First-principles data

Calculations on Ba<sub>2</sub>OTe (space group #129) with HSE06, with r2SCAN's spin-orbit correction yield a computed photodiode band gap of 2.46 eV.
With HSE06, with r2SCAN's spin-orbit correction, we obtain for wurtz-stannite AgCd<sub>2</sub>GaS<sub>4</sub> (wavelength: 502, thickness: 500, diameter: 20, bias: 1.2, gap: HSE06, bands: semilocal) a computed photodiode band gap of 2.21 eV.
With HSE06, without spin-orbit coupling, we obtain for MgB2C2 (space group Pnnm) a computed photodiode band gap of 2.20 eV.
With HSE06, with r2SCAN's spin-orbit correction, we obtain for Ag<sub>2</sub>ZnGeTe<sub>4</sub> (space group #82) (wavelength: 1150, thickness: 1500, diameter: 30, bias: 3, gap: HSE06, bands: hse06, hole mobility: 120) (remark: with an input set by hand) a computed photodiode band gap of 0.74 eV.
Calculations on ordered ZnSiSb<sub>0.5</sub>As<sub>1.5</sub> (space group #5) with HSE06, with r2SCAN's spin-orbit correction yield a computed photodiode band gap of 1.30 eV.
Calculations on Hf<sub>3</sub>SiO<sub>8</sub> (space group #215) with HSE06, with r2SCAN's spin-orbit correction yield a computed photodiode band gap of 6.03 eV.
Calculations on MgAl<sub>10</sub>O<sub>16</sub> (space group #160) with HSE06, without spin-orbit coupling yield a computed photodiode band gap of 6.57 eV.
With HSE06, with r2SCAN's spin-orbit correction, we obtain for Sr<sub>2</sub>Cu<sub>2</sub>ZrSe<sub>5</sub> (space group #12) a computed photodiode band gap of 0.71 eV.
Calculations on Tl<sub>2</sub>Nb<sub>3</sub>Cl<sub>9</sub> (space group #12) with HSE06, with r2SCAN's spin-orbit correction yield a computed photodiode band gap of 1.47 eV.
With HSE06, with r2SCAN's spin-orbit correction, we obtain for GeS<sub>2</sub> (space group #166) a computed photodiode band gap of 1.40 eV.
Calculations on SnS<sub>2</sub> (space group #43) with HSE06, with r2SCAN's spin-orbit correction yield a computed photodiode band gap of 3.17 eV.
With HSE06, with r2SCAN's spin-orbit correction, we obtain for PbBi<sub>2</sub>Se<sub>4</sub> (space group #166) a computed photodiode band gap of 0.27 eV.
Calculations on InSe<sub>2</sub> (space group #12) with HSE06, with r2SCAN's spin-orbit correction yield a computed photodiode band gap of 0.87 eV.
With HSE06, with r2SCAN's spin-orbit correction, we obtain for YScO<sub>3</sub> (space group #62) a computed photodiode band gap of 6.33 eV.
With HSE06, with r2SCAN's spin-orbit correction, we obtain for SnSe<sub>2</sub> (space group #43) a computed photodiode band gap of 2.36 eV.
Calculations on kesterite-type Cu<sub>2</sub>ZnSiTe<sub>4</sub> (wavelength: 630, thickness: 500, diameter: 5, bias: 0, gap: HSE06, bands: semilocal) with HSE06, with r2SCAN's spin-orbit correction yield a computed photodiode band gap of 1.11 eV.
With HSE06, with r2SCAN's spin-orbit correction, we obtain for ordered In<sub>0.5</sub>Ga<sub>0.5</sub>Se<sub>0.5</sub>S<sub>0.5</sub> (space group #164) a computed photodiode band gap of 1.70 eV.
Calculations on Bi<sub>3</sub>InSe<sub>6</sub> (space group #11) with HSE06, with r2SCAN's spin-orbit correction yield a computed photodiode band gap of 0.81 eV.
With HSE06, without spin-orbit coupling, we obtain for ScAlO<sub>3</sub> (space group #185) (wavelength: 193, thickness: 2000, diameter: 50, bias: 3, gap: HSE06, bands: semilocal) a computed photodiode band gap of 6.35 eV.
With HSE06, with r2SCAN's spin-orbit correction, we obtain for Ge4SiS6 (space group Cc) a computed photodiode band gap of 2.16 eV.
With HSE06, with r2SCAN's spin-orbit correction, we obtain for Na<sub>8</sub>SnO<sub>6</sub> (space group #185) a computed photodiode band gap of 2.56 eV.
Calculations on rock salt BaTe (space group #225) (wavelength: 248, thickness: 2000, diameter: 80, bias: 5, gap: HSE06, bands: semilocal, electron mobility: 30, permittivity: 13) with HSE06, with r2SCAN's spin-orbit correction (remark: with an input set by hand) yield a computed photodiode band gap of 2.08 eV.
Calculations on Li<sub>2</sub>ZnSiSe<sub>4</sub> (space group #82) with HSE06, with r2SCAN's spin-orbit correction yield a computed photodiode band gap of 3.69 eV.
Calculations on Dy<sub>3</sub>GaS<sub>6</sub> (space group #36) with HSE06, without spin-orbit coupling (remark: 4f levels left out) yield a computed photodiode band gap of 3.03 eV.